Task: estimate the r2SCAN result for Al substituting for Si at the 90° Si-core basal Shockley partial in SiC (P63mc, No. 186) (4H polytype, Burgers vector 1/3⟨1-100⟩, line along ⟨11-20⟩, glide plane (0001), core structure: glide set, with the single-period reconstruction, one defect per 12.3 Å of line).
Answer: dNN(Al), bulk, q = -1 1.97 Å and Löwdin partial charge of Al in the bulk for the -1 charge state 0.83 e